Computed values

r2SCAN meta-GGA gives Sc2ZrN3 (P-3m1) a ρ_calc of 5.33 g/cm^3, a ΔE vs. competing phases of 11 meV/atom, a cohesion energy of 6.82 eV/atom and a density of states at the Fermi energy of 0.16 per eV per atom. r2SCAN+rVV10 predicts that chalcopyrite silver gallium sulfide (I-42d) has a ρ_calc of 4.73 g/cm^3, a ΔE vs. competing phases of -61 meV/atom and a cohesion energy of 3.71 eV/atom. When it is measured, the density is 4.72 g/cm³ (chalcopyrite, X-ray). r2SCAN meta-GGA predicts that zinc-blende aluminum arsenide (F-43m) has a ρ_calc of 3.70 g/cm^3, a ΔE vs. competing phases of -626 meV/atom and a cohesion energy of 3.86 eV/atom. As measured, it has a density of 3.79 g/cm³ (298 K) and a cohesive energy of 3.78 eV per atom (bulk 3D crystal). r2SCAN+rVV10 gives K2CuVTe4 (Fddd) a ρ_calc of 4.49 g/cm^3, a ΔE vs. competing phases of 31 meV/atom and a cohesion energy of 3.30 eV/atom. r2SCAN meta-GGA gives WIr (Pmma) a ρ_calc of 21.00 g/cm^3, a ΔE vs. competing phases of -26 meV/atom, a cohesion energy of 7.85 eV/atom and a density of states at the Fermi energy of 0.49 per eV per atom. r2SCAN+U gives Mn2InSbO6 (R3) a ρ_calc of 6.16 g/cm^3 and a ΔE vs. competing phases of 17 meV/atom. r2SCAN meta-GGA gives YTeCl (Pnma) a ρ_calc of 4.53 g/cm^3, a ΔE vs. competing phases of 71 meV/atom and a cohesion energy of 4.60 eV/atom. r2SCAN meta-GGA predicts that K8Zn4Ge4O15(O2) (P21) has a ρ_calc of 3.80 g/cm^3, a ΔE vs. competing phases of 24 meV/atom and a cohesion energy of 4.12 eV/atom. r2SCAN meta-GGA gives hafnium titanate (P2/c) a ρ_calc of 7.26 g/cm^3, a ΔE vs. competing phases of 19 meV/atom and a cohesion energy of 7.28 eV/atom. As measured, HfTiO4 (Pbcn) has a density of 7.21 g/cm³. r2SCAN meta-GGA gives La3SnO6 (R-3) a ρ_calc of 5.99 g/cm^3, a ΔE vs. competing phases of 104 meV/atom and a cohesion energy of 6.34 eV/atom. r2SCAN meta-GGA predicts that CsBeNbSe4 (I-4) has a ρ_calc of 4.17 g/cm^3, a ΔE vs. competing phases of 35 meV/atom and a cohesion energy of 4.07 eV/atom. r2SCAN meta-GGA gives CoAl5 (I4/mcm) a ρ_calc of 3.51 g/cm^3, a ΔE vs. competing phases of 30 meV/atom, a cohesion energy of 4.01 eV/atom and a density of states at the Fermi energy of 0.25 per eV per atom.